Computed values

YZrPSe (space group No. 160); rev-vdW-DF2; DOS near E$_{F}$ (about ±0.2 eV): 0.307 states/eV per atom; average electron speed at the Fermi level: 3.265 10⁵ m/s
Ta2ZrMoP4 (space group Pmm2); SCAN; DOS near E$_{F}$ (about ±0.2 eV): 0.242 states/eV per atom
MnFeCo2Ni6 (space group Pm); HSE06 (remark: doubtful: the cell isn't fully relaxed); cell volume per atom: 12.0 Å³ per atom
Zn2STe (space group P3m1); PBEsol (remark: doubtful: the gap is so narrow that the bands may be inverted); conduction-band effective mass: 0.12 m_e
VPd$_{7}$ (space group No. 139), uniaxial [110] strain of +2%; PBEsol; lowest ω$_{opt}$(Γ) (< 0 if imaginary): 98.10 1/cm
SnSi2Ge3 (space group P3m1), -0.5% biaxial strain in the (0001) plane; PBEsol; cell volume per atom: 23.4 Å³ per atom
CuSiAsSe (space group No. 160), using the CuSiAsS cell parameters; TPSS; DOS near E$_{F}$ (about ±0.2 eV): 0.102 states/eV per atom
BaNiF$_{6}$ (space group No. 166), uniaxial [1-100] strain of -1%; WC; cell volume per atom: 13.4 Å³ per atom
CsRb$_{2}$YI$_{6}$ (space group No. 146); HSE06 (remark: doubtful); conduction-band effective mass: 3.09 m_e
Ag$_{2}$Au$_{3}$Sn (space group No. 1); PBEsol; DOS near E$_{F}$ (about ±0.4 eV): 0.264 states/eV per atom; frequency of the highest optical mode at Γ in the computed cell: 153.3 1/cm; ΔE$_{mix}$ vs. R32 Au$_{5}$Sn and R32 Ag$_{5}$Sn: -36.58 meV/atom
Ag2CdHfS2Te2 (space group Fmm2); PBEsol; formation energy from the elements: -0.46 eV/atom
In$_{2}$Ga$_{3}$As$_{4}$Sb (space group No. 119); PBEsol; elastic stiffness coefficient c$_{44}$: 36.79 GPa; Poisson's ratio (Hill): 0.281; empirical-model Hv: 4.539 GPa; longitudinal sound speed in the polycrystalline material: 4.236 km s⁻¹; polycrystalline transverse sound velocity: 2.336 km s⁻¹; Debye temperature derived from elastic moduli: 261.9 K
SrPbAlNbO$_{6}$ (space group No. 216); PBEsol; static ε$_{r}$: 73.4
KRbNa2Se2 (space group P4mm); PBEsol (remark: without LO-TO splitting); highest Γ-point phonon frequency: 202 1/cm
Cu$_{5}$Au (space group No. 10); PBEsol; DOS near E$_{F}$ (about ±0.4 eV): 0.303 states/eV per atom
ScAgCd$_{2}$ (space group No. 225); r²SCAN-L; DOS near E$_{F}$ (about ±0.2 eV): 0.477 states/eV per atom; average electron speed at the Fermi level: 5.452 10⁵ m/s
LiYSSe (space group No. 160); HISS; elastic stiffness coefficient c$_{13}$: 21.58 GPa; elastic stiffness coefficient c$_{33}$: 74.18 GPa; elastic stiffness coefficient c$_{44}$: 17.24 GPa; Poisson's ratio (Hill): 0.272; longitudinal sound speed in the polycrystalline material: 4.574 km s⁻¹; polycrystalline transverse sound velocity: 2.560 km s⁻¹
AgLaSn (space group No. 194), using the MgLaSn cell parameters; optB88-vdW; DOS near E$_{F}$ (about ±0.2 eV): 0.554 states/eV per atom
V$_{4}$WRu (space group No. 65), -3% biaxial strain parallel to (001); r²SCAN+D3(BJ); DOS near E$_{F}$ (about ±0.2 eV): 0.470 states/eV per atom; E$_{strained}$ − E$_{unstrained}$: 34.29 meV/atom; average in-plane stress (tensile positive): -14.40 GPa
CH2N4 (space group P1), at 4 GPa; rVV10 (remark: without LO-TO splitting); highest Γ-point phonon frequency: 3269 1/cm
Al5N4P (space group Imm2); HSE06; lowest ω$_{opt}$(Γ) (< 0 if imaginary): 156.1 1/cm
Ba$_{2}$TeO (space group No. 123); r2SCAN (remark: doubtful: the cell and its end members may not have kept one structure); ΔE$_{mix}$ vs. Fm-3m BaO and Fm-3m BaTe: 559.8 meV/atom
MgAu$_{5}$As (space group No. 123); PBEsol (remark: doubtful); DOS near E$_{F}$ (about ±0.2 eV): 0.315 states/eV per atom
YPd2Ge2 (space group I4/mmm); PBEsol; lowest ω$_{opt}$(Γ) (< 0 if imaginary): 80.14 1/cm